First-principles data

We ran PBEsol on CoFeSb2PS in No. 6 (2 + 2 superlattice) and found that its ΔHf is -0.37 eV per atom. We ran SevenNet-l3i5 (machine-learned potential) on PbCaCl4 in No. 166 (1 + 1 superlattice) and found that its volume per atom is 27.6 Å³/atom. When a two-dimensional crystal of WS2 (two layers, turned 180°, S over S) is calculated with RPBE, the E_vac − E_VBM is 5.43 eV. When AsSI in No. 62 is calculated with r²SCAN+D3(BJ), the hole conductivity effective mass (directional harmonic mean) is 0.522 m_e. We ran PBEsol on BaSrPt2AsP in P3m1 (1 + 1 superlattice) and found that its ΔHf is -1.01 eV per atom. When PtK2SeS in No. 47 (1 + 1 superlattice) is calculated with r2SCAN (remark: doubtful: it includes the strain energy of another functional's geometry), the ΔHf is -1.08 eV per atom. When NaLi2Si in No. 139 is calculated with PET-MAD-S 1.6 (machine-learned potential), the bulk modulus is 31 GPa. When VWSeSTe2 in No. 156 (1 + 1 superlattice) is calculated with PBE+D3(BJ), the ΔHf is -0.48 eV per atom. When Ni2PdPt3Fe2 in No. 25 is calculated with r2SCAN (remark: doubtful: it includes the strain energy of another functional's geometry), the ΔHf is -0.24 eV per atom. When HfTiMo2CN3 in P3m1 (2 + 2 superlattice) is calculated with r2SCAN (remark: doubtful: it includes the strain energy of another functional's geometry), the ΔHf is -0.81 eV per atom. When a sheet of BiInSeTe2 (two layers, parallel, Te over In) is calculated with LDA (remark: doubtful), the EA is 5.47 eV. In experiments on SrSe (Fm-3m), the band gap is 3.81 eV (NaCl type, single crystal, 2 K, indirect, X conduction band to Gamma valence band). When rocksalt SrSe in No. 225 is calculated with GW (G₀W₀@PBE), the calculated bandgap energy is 3.62 eV. When Zn4S2SeTe in No. 6 is calculated with PET-MAD-S 1.6 (machine-learned potential), the shear modulus (VRH average) is 29.13 GPa, the Young's modulus E in the Hill approximation is 75.67 GPa, the νH is 0.299, the speed of sound (longitudinal, polycrystalline) is 4.547 km s⁻¹, the transverse wave speed cT in a polycrystalline solid is 2.435 km s⁻¹ and the θD^el is 286.8 K. We ran r2SCAN on PtPdTe4 in P2/m and found that its D(E) averaged from about 0.4 eV below to about 0.4 eV above EF is 0.408 states/eV per atom. We ran r²SCAN+D3(BJ) on Hf2S2TeSe in No. 8 (1 + 1 superlattice) and found that its Se–neighbour distance averaged over the 3 closest atoms is 2.649 angstrom and its Te–neighbour distance averaged over the 3 closest atoms is 2.870 angstrom. We ran PW91 on paraelectric NbLiO3 in No. 167 (remark: doubtful) and found that its electron band mass is 0.57 m_e. When AlGaIn2As2P2 in No. 25 (2 + 2 superlattice) is calculated with GLLB-SC, the electron band mass is 0.11 m_e. We ran SevenNet-l3i5 (machine-learned potential) on Na6ZnAlSn in Cm (1 + 1 superlattice) and found that its bulk modulus is 17 GPa. We ran PBE on Nb2AsP in No. 44 and found that its D(E) averaged from about 0.4 eV below to about 0.4 eV above EF is 0.296 states/eV per atom. We ran PBEsol on Mn2Fe2Pt2CoNi in Pm (1 + 1 superlattice) and found that its magnetic moment per atom is 1.75 μB/atom. When a sheet of Ge2Sb2S5 (two layers, parallel, S over a deeper S) is calculated with rev-vdW-DF2, the E_vac − E_VBM is 5.57 eV. We ran PBE+D4 on a two-dimensional crystal of GaS (two layers, parallel, S over Ga) and found that its E_vac − E_VBM is 5.97 eV. When PbSnSi4Ge6 in No. 25 (1 + 1 superlattice) is calculated with PET-MAD-S 1.6 (machine-learned potential), the shear modulus (VRH average) is 37.68 GPa, the Young's modulus E in the Hill approximation is 94.87 GPa, the νH is 0.259, the speed of sound (longitudinal, polycrystalline) is 4.789 km s⁻¹, the transverse wave speed cT in a polycrystalline solid is 2.731 km s⁻¹ and the θD^el is 313.5 K. When BiLiCs2 in No. 63 is calculated with PET-MAD-S 1.6 (machine-learned potential), the bulk modulus is 10 GPa.